First-principles data

[r²SCAN-D4//ωB97X-D3(BJ)] dissociation of gaseous Cr(CO)3 into Cr(CO)2 and CO (remark: not checked against measurements; a ground state's spin is unsure): 0 K bond dissociation energy = 1.43 eV
[r²SCAN on HSE06 geometries] wurtzite AlN (space group P63mc), interstitial C, charge 0, spin 1, about Cs symmetry (remark: the ground state is unsure): sum of Al atomic spin populations = 0.30 electrons, sum of C atomic spin populations = 0.80 electrons, sum of N atomic spin populations = 0.90 electrons
[r²SCAN+rVV10] P21/c monoclinic phase of HfO2 with Lu dopants on 3.12% of cation sites and Nb co-dopants on 3.12%, fully relaxed Hf30LuNbO64 supercell, one special quasi-random structure: ⟨Z*⟩ of Lu = 3.85 e, ⟨Z*⟩ of Hf = 5.15 e, ⟨Z*⟩ of Nb = 6.12 e, ⟨Z*⟩ of O = -2.57 e
[r²SCAN + transition-state theory with a kT/h prefactor] missing O atom near the interface of amorphous Al2O3 with amorphous InGaZnO4, 0.2 Å into the amorphous InGaZnO4 from interface 1, total charge +1, reaction: H in the O vacancy → the vacancy + H on a nearby anion (remark: one path at one site in one model; the products have a lower arrangement; not checked against measurements): log10 of the ZPE-corrected reverse rate constant in s⁻¹ at 125 °C = 0.8, log10 of the ZPE-corrected reverse rate constant in s⁻¹ at 400 °C = 6.0
[DD-PBE0] O-O dimer formed by self-trapped holes (peroxide, defect charge +2) in an amorphous oxide with cation ratio In:Ga:Zn = 2:1:3, on atoms within a few Å of an O site at the top of the valence band, originally bonded to Zn at 1.89 Å, Zn at 1.92 Å, Zn at 1.96 Å, In at 2.11 Å, Fermi level at the conduction band minimum, against the perfect film (remark: a learned potential made the glass; not checked against measurements, and a related check on crystals missed; one site in one model): ΔEf (charge +2) = 3.13 eV
[r²SCAN-D4/SMD//B3LYP-D4] aqueous cleavage of the P-O bond of PO(OH)2-OPO(OH)2 (a cluster model of phosphosilicate glass) by water (helped by H3PO4), 1 M etchant, +3 explicit H2O, direct reaction, no adduct formed (remark: this method missed its lab check): ΔG‡(25 °C, largest rise from reactants or any earlier minimum) = 111.3 kJ/mol, base-10 logarithm of the per-bond Eyring rate in s⁻¹ at 25 °C and an etchant concentration of 1 mol L⁻¹ = -6.7
[ωB97M-V//ωB97X-D3(BJ)] gaseous CHBrI, name: bromoiodomethyl radical: E(cation//cation) − E(cation//neutral) = -0.18 eV, E(anion, optimized) − E(anion, neutral geometry) = -0.97 eV
[r2SCAN meta-GGA] amorphous InGaZnO4 with a low mass density of 5.24 g cm⁻³, O atom (bonded to 2 In and 1 Zn; 3.52 Å from the defect) at an O vacancy holding two H (charge +2; as one H on metal and a hydroxyl; the missing O was bonded to 2 Ga and 1 Zn; nearest metals Ga at 1.9 Å, Ga at 1.9 Å, Zn at 2.6 Å, In at 3.6 Å and Ga at 3.8 Å) (remark: such values missed their lab check; a learned potential made the glass): ¹⁷O quadrupolar coupling constant C_Q = 4.03 MHz, asymmetry ηQ of the quadrupole coupling tensor = 0.69
[binary-encounter-Bethe (BEB) theory on Hartree-Fock orbitals with an ωB97M-V threshold] gaseous SiClBr3, name: tribromochlorosilane (remark: not checked against measurements): maximum total EI cross section = 16.5 Å², peak position of the electron-impact ionization cross section = 66 eV
[RPBE] Cl at the coincidence boundary between Cu (111) and hexagonal wurtzite AlN (000-1) terminated by N, solute coverage 1 atom per 0.72 nm², 13:9 coincidence cell, 13.9° rotation, AlN strained -2.2% and -2.2% (remark: the same calculation in r2SCAN missed its lab check; an idealized interface, with no sites tried inside the AlN; the fracture surfaces are metastable; the conductor would break within itself first; includes a transfer of charge that parted faces wouldn't have): Rice-Wang strengthening energy per solute atom (positive = strengthening, negative = embrittling), solute remaining on the AlN surface = -1.69 eV
[HSE06 ΔSCF on r²SCAN geometries] 2H-tungsten(IV) selenide, O_Se–H_i, 2H polytype, at the measured lattice, charge -1, atom: W with 1 O at 2.21 Å and 5 Se at 2.52 to 2.57 Å, 2.2 Å from the defect (remark: such values missed their lab check, which had only other elements): W 4f core-level shift relative to the perfect crystal = -0.40 eV
[PBE0-D3(BJ)//ωB97X-D3(BJ)] gas-phase dissociative electron attachment e⁻ + Mo(NtBu)Cl2 → MoCl2⁻ + NtBu (remark: not checked against measurements): thermodynamic threshold energy at 0 K = 2.40 eV